Simulation summary

The band of the bend of CH bonded to two C and Mg (the 3rd highest in wavenumber of 4 such; 2 modes per cell) at the reacting site after the step O-SiMe3* + MgCp2 → O-Mg(C5H5)* + Si(C5H5)Me3 (earlier: SiMe3(NMe2) binds at O-H and loses NMe2 as HNMe2) on OH-terminated α-cristobalite SiO2(101) with 4.9 single Si-OH groups per nm² (A_cell = 1.6 nm²) was studied in rev-vdW-DF2 (remark: such values missed their lab check in r2SCAN+rVV10; the product may have lower forms), where its harmonic vibrational frequency (intensity-weighted average) equals 850 1/cm. Within rev-vdW-DF2, the band of the bend of CH bonded to two C (the 3rd highest in wavenumber of 9 such; 2 modes per cell) at the reacting site after the step O-H* + SiPh(OMe)3 → O-SiPh(OMe)2* + MeOH on (0001)-oriented α-Al2O3 with a hydroxylated surface (15.3 bridging OH sites/nm²) (A_cell = 1.4 nm²) (remark: such values missed their lab check in r2SCAN+rVV10; the product may have lower forms) is found to have a harmonic vibrational frequency (intensity-weighted average) of 1168 1/cm. Within r2SCAN+rVV10, the band of the C-H stretch of CH3 bonded to Ru and Si (the higher in wavenumber of 2 such; 2 modes per cell) at the reacting site after the step SiHMe3 → SiMe3* + H* on bare Ru(0001) surface (A_cell = 1.0 nm²) (remark: such values missed their lab check in r2SCAN+rVV10; the product may have lower forms) is found to have a harmonic vibrational frequency (intensity-weighted average) of 3021 1/cm, a Morse estimate of the anharmonic vibrational wave number of 2829 1/cm and a vibrational wavenumber in the harmonic approximation with hydrogen exchanged for deuterium of 2192 1/cm. Within r2SCAN+rVV10, a gain peak (mostly the antisymmetric deformation of CH3 bonded to N) in the infrared difference spectrum (after less before, reacting groups only, field normal to the surface, 20 cm-1 line width) of the step SiMe3(NMe2) → SiMe3* + NMe2* on bare Mo(110) surface (A_cell = 1.1 nm²) (remark: such values missed their lab check in r2SCAN+rVV10; the product may have lower forms) is found to have a harmonic vibrational wavenumber ν̃ of 1479 1/cm. The band of the rock of SiH2 bonded to two O (mixed with the bend of OH bonded to Ga and Si; one mode per cell) at the reacting site after the step O-SiH2(NHtBu)* + H2O → O-SiH2(OH)* + tBuNH2 (earlier: SiH2(NHtBu)2 binds at O-H and loses NHtBu as tBuNH2) on amorphous InGaZnO4 surface with 6.9 OH groups per nm² (A_cell = 1.2 nm²) was studied in r2SCAN+rVV10 (remark: such values missed their lab check in r2SCAN+rVV10; one small patch, and a learned potential made the glass; the product may have lower forms), where its harmonic vibrational wavenumber ν̃ equals 672 1/cm. The band of the O-H stretch of OH bonded to two Hf (one mode per cell) at the reacting site after the step O-H* + O-MoO2Cl* → (O)2MoO2* + HCl (earlier: MoO2Cl2 binds at O-H and loses Cl as HCl) on hydroxylated monoclinic HfO2(-111), with 2.3 terminal OH and 2.3 bridging OH per nm² (1.3 nm² cell) was studied in rev-vdW-DF2 (remark: such values missed their lab check in r2SCAN+rVV10; other bonds also changed, which the equation doesn't show; the product may have lower forms), where its harmonic vibrational wavenumber ν̃ equals 3708 1/cm. Within rev-vdW-DF2, the band of the bend of CH bonded to two C (mixed with the C-C stretch of CH bonded to two C; the 2nd highest in wavenumber of 9 such; one mode per cell) at the reacting site after the step N-H* + SiPh(OMe)3 → N-SiPh(OMe)2* + MeOH on β-Si3N4(0001) with surface densities of 6.0 nm⁻² for NH2 and 6.0 nm⁻² for NH (A_cell = 1.5 nm²) (remark: such values missed their lab check in r2SCAN+rVV10; the product may have lower forms) is found to have a harmonic vibrational wavenumber ν̃ of 1418 1/cm. The F(i)–F(i) center in wurtzite GaN (charge -2, Cs symmetry, local vibrational mode: the 2nd highest of 3 found about its light atoms, shared by the defect's F and F, in a phonon gap) was studied in PBEsol at r2SCAN's lattice (remark: its lab check passed, but had no case like this), where its harmonic frequency calculated in the 72-atom host supercell with one k-point equals 416 1/cm. The band of the rock of GeH3 bonded to Ge (2 modes per cell) at the reacting site after the step Ge2H6(g) → Ge2H5* + H* (at the two atoms of one dimer (bare Ge and bare Ge)) on otherwise H-covered Si(001)-2×1 (2.4 nm² cell) was studied in DFT-PBEsol (remark: the product may have lower forms), where its harmonic vibrational frequency (intensity-weighted average) equals 436 1/cm. The S(Zn) defect in sphalerite (ZnS) (charge +1, Cs but nearly C2v symmetry, local vibrational mode: the 2nd highest of 3, an asymmetric S-S-S stretch) was studied in HSE06 at r2SCAN's lattice (remark: may lie within the host's longitudinal optical band), where its harmonic frequency calculated in the 64-atom host supercell with one k-point equals 414 1/cm. Within PBEsol at r2SCAN's lattice, O on As's site in zinc-blende AlAs in F-43m (charge -1, Cs symmetry, local vibrational mode: the 2nd highest of 8) is found to have a harmonic frequency calculated in the 64-atom host supercell with one k-point of 448 1/cm.